According to GGA-PBEsol, atomic nitrogen adsorbed on the (111) surface of rhodium (Rh) (space group No. 225) (step-bound N* with 2 edge-row and 1 foot-row Rh as bonded neighbors, 1 N* per 8.0 Å of close-packed B step (triangular microfacet), unreconstructed vicinal (332), 12.3 Å terraces) has a height relative to the unrelaxed step edge of -0.09 Å, a Δx from the unrelaxed step edge (+x towards the lower terrace) of 1.17 Å and a nearest N–Rh separation of 1.87 Å.
At the r²SCAN level, an interstitial Mg atom (Mgᵢ) in Al₈SbAs₇ (space group No. 216) (atomically ordered alloy) shows a nearest-neighbor Mg-As distance (charge state +2) of 2.52 Å.
According to ωB97X-D3(BJ), the transition state of the gas-phase ligand exchange W((CH3)3CN)2(N(CH3)2)2 + SiH2Cl2 → W((CH3)3CN)2(N(CH3)2)Cl + SiH2ClN(CH3)2 (S = 0 pathway) has a magnitude of ν_imag of 119 cm⁻¹, a length of the extra tungsten-chlorine bond connecting the two reaction partners of 3.15 Å, a MBO(W–Cl) for the additional bond between reactants 1 and 2 of 0.19 and a Hirshfeld fragment charge (first reactant) of 0.11 e.
According to TASK on r²SCAN geometries, ZnSe:Al (F-43m, N_Al = 6.9×10²⁰ cm⁻³, 3.12% of Zn sites) (regularly spaced neutral dopants, constrained to the pristine r2SCAN cell, no SO coupling) (remark: the same calculation in HSE06 missed its lab check) has an optical band gap widening of the undoped host with the same number of electrons in the rigid-band model of 1.156 eV, an optical effective mass m*_opt from rigidly filling the undoped host's conduction band with as many electrons of 0.412 mₑ and an unscreened free-carrier plasma energy from rigid filling of the undoped host's conduction bands to the same electron concentration of 1.52 eV.
According to PBEsol on r²SCAN+rVV10 geometries, a shorted FeCAP made of (001)-oriented Pca21 ZrO₂ and W(110) electrodes (8 cation planes thick, bcc W strained to fit the film, abrupt single-domain model, polarization counted from cubic fluorite, with 1/2 H added for each outermost cation at its top interface, polarized toward the top interface) (remark: not checked against measurements) has an n-type Schottky barrier shift at the top interface with respect to the stoichiometric case of -0.18 eV.
At the PBEsol on rescaled r²SCAN geometries level, Cl at a vacancy trap on the Al sublattice of niobium trialuminide (NbAl₃) (space group No. 139) (most stable Al vacancy site, Cl with 4 Nb and 8 Al neighbors) (remark: not checked against measurements) shows an interstitial Cl–vacancy binding energy without zero-point correction (positive = attractive) of 4.37 eV and a zero-point-corrected vacancy binding energy E_bind of interstitial Cl (ZPE from r2SCAN, positive when binding is favorable) of 4.40 eV.
According to DD-r²SCAN, N on O's site next to N on O's site in ZrSiO4 (space group I41/amd) (in its lowest form at each charge) (remark: the pair may not be bound; its two charges lie on unlike sites or axes; not checked against measurements) has a transition level ε(2-/0) measured from the VBM of 4.03 eV, a pressure coefficient of ε(0/-2) − E_V of 18 meV/GPa and a pressure dependence of the (0/-2) level depth below E_C, d(E_C − E_T)/dP of 9 meV/GPa.
According to r²SCAN, the Mg-N pair (MgB–NB) in h-boron nitride (space group No. 194) (at the measured lattice, charge +2, C1 symmetry, atom: the defect's N, with 3 N as neighbours) has an Einstein frequency along the stiffest axis (all other atoms fixed) of 1188 cm⁻¹, a middle principal Einstein frequency of the atom with the rest of the lattice held fixed of 1028 cm⁻¹ and a ν̃_E (softest axis, all other atoms fixed) of 621 cm⁻¹.
At the PBEsol on HSE06 geometries level, the La-vacancy pair (LaHf–VO) in hafnium silicate (HfSiO₄) (space group No. 141) (q = +2, S = 1/2, approximately C1 symmetry) (remark: the defect's images may have set the spin's place) shows a net unpaired spin on all hafnium atoms combined of -0.01 electrons, a net unpaired spin on all lanthanum atoms combined of 0.01 electrons, a net unpaired spin on all oxygen atoms combined of 1.01 electrons and a net unpaired spin on all silicon atoms combined of -0.01 electrons.
According to r²SCAN, an unsupported Ø 1.15 nm nanowire with [100] axial orientation, made of osmium monosilicide (OsSi) (space group No. 221) (24 atoms/cell, cell formula Os₁₂Si₁₂) (remark: magnetic here, unlike the bulk, perhaps spuriously; another spin state competes; another spin state is nearly tied, and may conduct very differently) has a maximum atomic magnetic moment of 0.07 μ_B, a min. on-site moment μ_min (negative if antiparallel to μ_max) of -0.04 μ_B and a net total of the atom-resolved magnetic moments (24-atom cell) of 0.12 μ_B.
At the r²SCAN+rVV10//rev-vdW-DF2 level, the reaction Co(EtCp)2* → Co(EtCp)* + (EtCp)* on Si-terminated CoSi2(111) precovered with 8.1 H per nm² (1.49 nm² cell) (remark: the same calculation in rev-vdW-DF2 missed its lab check on clean surfaces' barriers; the layer has a lower arrangement that the search missed; the saddle is mainly another motion than the bond's breaking) shows an activation barrier relative to the adsorbed reactant of 1.30 eV.
At the HSE06-D3(BJ)//r²SCAN+rVV10 with a ωB97M-V cluster correction level, the reaction O-H* + Co(MeCp)2 → O-Co(MeCp)* + MeCpH (first ligand exchange) on α-cristobalite SiO2(101) with 4.9 single silanols per nm² (1.63 nm² cell) (remark: r2SCAN+rVV10 missed its lab check on barriers; a spin crossing wasn't calculated) shows an E_a, largest rise from a local minimum to a saddle point of 1.47 eV, a ΔE_TS with reactants at infinite separation as reference of 0.56 eV and a reverse barrier from an intermediate of 0.22 eV.
According to HSE, the Si-vacancy pair (SiC–VC) in 4H-silicon carbide (space group No. 186) (on a hexagonal C lattice site and a quasi-cubic C lattice site, respectively, total spin moment 0 μB in the 0 charge state and 1 μB in the -1 charge state) (remark: such barriers missed their lab check, and real ones can be far lower) has an electron capture barrier E_b (classical, CCD, initial charge state q = 0) of 0.01 eV, a Marcus barrier for electron capture in charge state 0 of 0.01 eV and a non-radiative hole-capture barrier by Marcus theory, starting from charge state -1 of 2.43 eV.
According to r²SCAN, a Ga atom (bonded to 5 O; 3.73 Å from the defect) at an O vacancy holding one H (charge -1; as H on metal; the missing O was bonded to 2 In, 1 Ga and 1 Zn; nearest metals In at 1.7 Å, Zn at 2.2 Å, Ga at 2.3 Å, In at 3.1 Å and Ga at 3.4 Å) in amorphous indium gallium zinc oxide with an atomic ratio of In:Ga:Zn = 2:3:1 (remark: not checked against measurements; a learned potential made the glass; it may ionize in a larger cell; metals trap two of the electrons, and in HSE06 such forms are almost never as stable as charge +1; without the cell's charged background, about 0.2 eV higher per unit of positive charge; with the core hole its sign may differ) has an initial-state Ga 1s core-level binding energy shift relative to the Ga average in the defect-free film of -0.04 eV and an initial-state gallium 1s core-electron binding energy minus that of the same atom without the defect of 0.02 eV.
According to optB88-vdW//rev-vdW-DF2, cyclo[CCCH₂CH₂CCCH₂CH]* + O* → cyclo[CCCH₂CH₂CCCHCH]* + OH* on Ir(100) (remark: the same calculation in rev-vdW-DF2 missed its lab check) has an activation energy relative to the separately adsorbed reactants of 1.03 eV.
At the LAK on r²SCAN geometries level, InN:Se (P6₃mc) with [Se] = 4.5×10²⁰ cm⁻³ (1.39% of N sites) (regularly spaced neutral dopants, constrained to the pristine r2SCAN cell, no SO coupling) (remark: not checked against measurements) shows an E_F − E_C (undoped host with the same number of electrons in jellium) of 1.181 eV.
At the binary-encounter-Bethe (BEB) theory on G0W0 levels//ωB97X-D3(BJ) level, gaseous W(CO)3(PH3) (name: tricarbonyl(phosphine)tungsten) (remark: not checked against measurements) shows a peak electron-impact total ionization cross section (TICS) of 21.6 Å² and a peak position of the electron-impact ionization cross section of 74 eV.
At the rev-vdW-DF2 level, an ordered monolayer of the alcohol C4H10O (R-OH → RO* + ½ H2, R = butyl) on bare Au(111) surface (areal density 4.58 nm⁻², 1-molecule supercell) (remark: this kind of calculation missed its lab check; without the herringbone reconstruction) shows a height of the monolayer's topmost atom above that of the uncoated surface, excluding hydrogen atoms of 5.6 Å.
At the BEEF-vdW on rescaled rev-vdW-DF2 geometries level, H in place of one W atom 3.1 Å below the W(100) surface (H sits at the side of the vacancy, whose formation is included) (remark: the same calculation in rev-vdW-DF2 missed its lab check on pure metals) shows a substitution energy of H for W, H from gaseous ½ H₂, W returned to solid W of 3.17 eV and a segregation energy ΔE_seg referenced to a like site 4.6 Å beneath the surface (negative values favour this site) of -0.48 eV.
According to GGA-PBEsol, Ta-site Rh impurity at the mixed dislocation (b = 1/2⟨111⟩, character angle 71°) in tantalum (Ta) (space group No. 229) (b = 1/2⟨111⟩, line direction ⟨111⟩, slip plane (110), defect spacing of 8.5 Å along the line) (remark: the same calculation in r2SCAN missed its lab check) has a defect–dislocation binding energy, positive for attraction of 0.37 eV.
According to LAK on r²SCAN geometries, a Ga atom (with a share of the trapped electrons; neighbours O at 1.89, 1.94 and 1.96 Å; nearest metal Ga at 2.55 Å; 1.41 Å from the defect) at an O vacancy (charge 0; the missing O was bonded to 3 Ga; nearest metals Ga at 1.4 Å, Ga at 1.7 Å, Ga at 2.8 Å, Ga at 3.1 Å and Ga at 3.3 Å) in a-InGaO (In:Ga = 1:5) (remark: such values missed their lab check; a learned potential made the glass; includes a lasting rearrangement of the glass; the sign means little, as η is near 1) has a C_Q(⁷¹Ga) of 20.1 MHz and an electric-field-gradient (EFG) asymmetry η of 0.96.
At the ωB97M-V/SMD//B3LYP-D4 level, aqueous-phase rupture of the Zr–O linkage in Zr(OH)₃-OZr(OH)₃, a cluster mimicking ZrO₂, by HF₂⁻ in the presence of NH₄⁺ (pathway with the new ligand coordinating to the metal first, 3 additional explicit waters, preformed etchant complex at 1 mol/L) (remark: this method missed its lab check; includes the metal's uptake of water; the metal may hold too few waters; forms with a further bridge, which can be much lower, were left out) shows an electronic energy change from the isolated reactants to the product complex of -209.4 kJ/mol.
According to HISS, a C dangling bond (three Si back bonds) near the interface of SiO₂ with the polar faces of 4H-SiC (0.8 Å into the 4H-SiC from interface 2, the C face, (000-1), of 4H-SiC against SiO2, total charge 0, reaction: C-H + HCl → C-Cl + H2) (remark: one path at one site in one model; the products have a lower arrangement; not checked against measurements) has a final-state energy relative to the isolated neutral passivated site and gas-phase HCl of 5.19 eV.
At the DD-RSH-CAM level, a Re-for-In substitution (ReIn) in wurtzite indium nitride shows a nearest-neighbor Re-N distance (charge state +4) of 1.81 Å and a magnitude of the Re displacement from its lattice site for defect charge +4 of 0.01 Å.
At the ωB97X-D3(BJ) level, the transition state for the gas-phase protolysis reaction SiCl(OH)₃ + H₂O → Si(OH)₄ + HCl (S = 0 pathway) shows a magnitude of ν_imag of 101 cm⁻¹ and a Hirshfeld fragment charge (first reactant) of -0.31 e.
At the RPBE//rev-vdW-DF2 level, C2H5 adsorbed on Mo(110) precovered with 1.1 PhMe per nm² (periodic surface cell of 1.75 square nanometres) (remark: the same calculation in rev-vdW-DF2 missed its lab check on clean surfaces) shows a ΔE_form (ref. CH₄(g) and H₂(g)) of 1.46 eV.
Measurements on Pt (Fm-3m) find a work function of 5.3 eV (in vacuum). According to GGA-PBEsol, a (501)-oriented surface of platinum (Pt) (space group No. 225) (miscut from (100), without reconstruction) (remark: not checked against measurements) has a workfunction of 5.6 eV.
According to r²SCAN+rVV10, the SnS₂/Ga₂Se₃ heterobilayer with polar α-In₂Se₃-type Ga₂Se₃ (1×1-on-1×1 heterostructure, misfit strain in the polar layer, its tetrahedral side in contact, its dipole directed toward SnS₂) (remark: not checked against measurements; rough, as the gap is nearly or fully closed) has a change in electrostatic potential from the vacuum below to the vacuum above of 0.899 V.
At the r²SCAN level, an O atom (bonded to 1 In, 1 Ga and 1 Zn; 3.26 Å from the defect) at interstitial H (charge +1; as a hydroxyl; nearest metals Zn at 2.3 Å, In at 2.6 Å, Ga at 2.8 Å, Zn at 2.9 Å and Ga at 2.9 Å) in amorphous indium gallium zinc oxide with an atomic ratio of In:Ga:Zn = 1:3:2 (remark: not checked against measurements; a learned potential made the glass; includes a lasting rearrangement of the glass; without the cell's charged background, about 0.2 eV higher per unit of positive charge; with the core hole its sign may differ) shows an initial-state O 1s core-level binding energy shift relative to the O average in the defect-free film of -0.33 eV and an initial-state oxygen 1s core-electron binding energy minus that of the same atom without the defect of -0.27 eV.
According to r²SCAN, an interstitial Ar atom (Arᵢ) in cobalt aluminide (CoAl) (space group No. 221) (energetically preferred site, Ar with 2 Co and 4 Al neighbors) (remark: run without spin, though r2SCAN would give the crystal moments; rough, from a coarse k-mesh) has a relaxation volume ΔV_rel of 27.6 Å3.
According to DD-PBE0 on HSE06 geometries, the Al-vacancy pair (AlGe–VO) in rutile germanium dioxide (charge 0, spin 1/2, about C2v symmetry, nucleus: Ge with 6 O at 1.87 to 1.91 Å, 3.42 Å from the atom with the most spin, mean of 4 alike) (remark: this charge is never the stable one) has an e²qQ/h of ⁷³Ge of 16.1 MHz and a net unpaired spin inside the atomic Voronoi polyhedron of 0.005 electrons.
At the B3LYP-D4/C-PCM level, the intermediate in the aqueous cleavage of the Ga-O bond of Ga(OH)2(H2O)-OZn(OH)(H2O)2 (a cluster model of an oxide of In, Ga, Zn or Sn, such as IGZO or ITO) by HF (3 further explicit waters, etchant at 1 mol/L, a path on which the metal first binds the new group; at this point: with the bond whole and a new group other than water on the metal) shows a gallium–fluorine distance in the new bond of 2.024 Å and a new bond–leaving group bond angle of 86 deg.